Sm3CuSiS7 (P63, No. 173)
functional: r2SCAN
remark: 4f levels left out
calculated minimum vertical gap between the valence and conduction bands: 2.09 eV

cubic Rb2TiF6, negative charge carriers (e⁻)
functional: HSE06+SOC
remark: The electrons are so heavy that they may hop rather than move in bands, which the calculation assumes
S at carrier concentration 1e+18 cm⁻³ and T = 600 K: -894 uV/K
S at carrier concentration 1e+19 cm⁻³ and T = 600 K: -696 uV/K
S at carrier concentration 1e+20 cm⁻³ and T = 600 K: -497 uV/K
S at carrier concentration 1e+21 cm⁻³ and T = 600 K: -297 uV/K

ordered Ba0.5Ca0.5P2O6 (P21/c, No. 14), at 300 K
functional: r2SCAN
frequency below which phonons contribute 50% of κL: 42 cm-1
frequency below which phonons contribute 90% of κL: 415 cm-1

BaCdPF (P4/nmm, No. 129), holes
functional: r2SCAN+SOC
S at carrier concentration 1e+18 cm⁻³ and T = 900 K: 704 uV/K
S at carrier concentration 1e+19 cm⁻³ and T = 900 K: 506 uV/K
S at carrier concentration 1e+20 cm⁻³ and T = 900 K: 308 uV/K
S at carrier concentration 1e+21 cm⁻³ and T = 900 K: 114 uV/K